crystal & space group & functional & remark & ΔE_mix vs. Cmmm WAlO4 and Cmmm WAlS4 [meV atom⁻¹] \\
\hline
W2Al2S7O & Imm2 & AM05 & doubtful: the cell and its end members may not have kept one structure & 43.79 \\